Q: What does PBEsol give for Fe2TeSO8F2 [C2] (remark: not the ground state)?
A: The shear modulus (Hill average) is 31.77 GPa, the Young's modulus (Hill average) is 76.57 GPa, the highest zone-centre vibration of the computed cell is 1067 cm⁻¹, the largest spin moment on one atom is 3.794 μB, the energy of mixing from FeTeO4F and FeSO4F in the C2/c structure is 13.09 meV/atom and the Poisson's ratio (Hill average) is 0.205.

Task: estimate the PBE result for CoRhAl2 [P4/mmm, #123].
Answer: lattice constant a 2.941 Å, lattice constant c 5.829 Å, density 7.108 g/cm³, mean distance to the nearest neighbour 2.518 Å and shortest distance between two atoms 2.496 Å

Task: estimate the MACE-MPA-0 (machine-learned potential) result for SnGeSi2O8 [P1, #1].
Answer: formation energy -2.30 eV per atom

Task: estimate the AM05 result for the (11-20) surface plane of YLuO3 [P63/mmc, #194] (7.3 Å film).
Answer: calculated smallest direct gap 2.945 eV

Task: estimate the LDA result for a sheet of CrSiTe3 [R-3, #148] (2 layers).
Answer: electron affinity 4.75 eV

Task: estimate the LDA result for Na4SeSO8 [F222, #22].
Answer: volume 12.6 Å³ per atom

Q: What does PBE give for the (100) surface of Cu2Sb-type MnAlGe [P4/nmm] (9.6 Å film) (remark: doubtful: it includes the strain energy of another functional's geometry)?
A: The surface energy is 1.37 J/m².

Q: What does PBE give for Cs2TlFeF6 [Fm-3m, #225]?
A: The largest spin moment on one atom is 3.924 μB.

Q: What does PET-OMat-S (machine-learned potential) give for the neutral As vacancy (site 1 of 7) in In5Al2As7 [Cm, #8] (42-atom cell, from the pure elements)?
A: The formation energy is 1.99 eV.

Q: What does PBEsol give for a (001) film of CoFe (about 8 Å thick ({110} on the underlying cubic axes), with Mn for the outermost Fe)?
A: The density of states within about 0.2 eV of the Fermi level is 0.906 states/eV per atom, the spin polarisation near the Fermi level is -25.95 % and the largest spin moment on one atom is 3.143 μB.

Q: What does PBE give for a neutral Ge-on-Zr antisite (site 2 of 2) in Zr2GeSiO8 [I-4] (24-atom cell, from the pure elements)?
A: The formation energy is 8.32 eV.

Task: estimate the r2SCAN result for neutral antisite Ru on the Si sublattice in B20 RuSi (32-atom cell).
Answer: calculated gap between filled and empty levels 0.000 eV

Q: What does PBE give for SrCaScRuO6 [R3, #146]?
A: The magnetic moment is 0.30 μB per atom.

Q: What does PBEsol give for GaAlO3 [Cm]?
A: The mean distance from Ga to its 4 nearest neighbours is 1.898 Å.

Task: estimate the PBEsol result for FePtSi2 [P21, #4].
Answer: lattice constant a 4.570 Å, lattice constant b 4.634 Å, lattice constant c 4.655 Å, density 10.35 g/cm³, mean distance to the nearest neighbour 2.400 Å and β of the conventional cell 91.78 °

Q: What does PBE give for the (100) surface plane of rutile-type IrO2 (4.5 Å film)?
A: The work function is 5.98 eV.